Computed values

Compound & Space group & Case & Method & Remark & Principal ⁶⁹Ga hyperfine value (smallest in size) [MHz] & Principal ⁶⁹Ga hyperfine value (middle in size) [MHz] & Principal ⁶⁹Ga hyperfine value (largest in size) [MHz] \\
\hline
wurtzite GaN & #186 & N vacancy (VN), charge 0, spin 1/2, about Cs symmetry, nucleus: Ga with 4 N at 1.94 to 1.96 Å, 6.05 Å from the atom with the most spin, mean of 2 alike & HSE06 & the isotropic part lacks core polarization & 25.8 & 26.0 & 32.5 \\